Computed values

Formula & Symmetry & Method & Remark & Formation energy [eV per atom] \\
\hline
Pt4As7N & R3 & PET-OMAD-S (machine-learned potential) & - & -0.28 \\
MoW2VSe5Te3 & Pm & PET-MAD-S 1.6 (machine-learned potential) & doubtful: it includes the strain energy of another functional's geometry & -0.51 \\
PbCaBa & Pnma & PET-OMat-S (machine-learned potential) & - & -0.59 \\
Zr3Pt & Pm-3n & r²SCAN & - & -0.61 \\
Sn$_3$In$_8$ & C2/m & HSE & doubtful: it includes the strain energy of another functional's geometry & 0.04 \\
SnMo$_3$S$_7$Te & P3m1 & HSE & doubtful: it includes the strain energy of another functional's geometry & -0.56 \\
BaMgAsH & P3m1 & r2SCAN+D3(BJ) & doubtful: it includes the strain energy of another functional's geometry & -1.02 \\
Zr2Co2Sn & P4/mbm & LDA & doubtful: it includes the strain energy of another functional's geometry & -0.51 \\